First-principles data

## glassy InGaZnO4, In atom (bonded to 5 O at 2.04 to 2.17 Å), sample 1, generated by quenching, no defect introduced
HSE06 on r²SCAN geometries results
remark: such values missed their lab check, which had only other elements; a learned potential made the glass
quadrupole coupling C_Q of ¹¹⁵In: -171 MHz

## non-crystalline SiO2 with 4.1 surface OH groups per square nanometer, reaction [CHO2]* + HfCl4 → Cl* + [CHO2]HfCl3 at a full inhibitor layer of HCOOH (bound by HCOOH + OH* → CHO2* + H2O; 4.1 per nm²), at a gas pressure of 10 Pa, in a 1.45 nm² simulation cell
transition-state theory on r²SCAN+rVV10 results
remark: not checked against measurements; from a constrained structure, not a true saddle; one patch of a glass that a learned potential made; the slab has a lower form; with estimated vibrations
log10 of the net rate per site in s⁻¹, ignoring competing reactions (150 °C): -3.0
log10 of the net rate per site in s⁻¹, ignoring competing reactions (250 °C): -1.3
log10 of the net rate per site in s⁻¹, ignoring competing reactions (350 °C): -1.2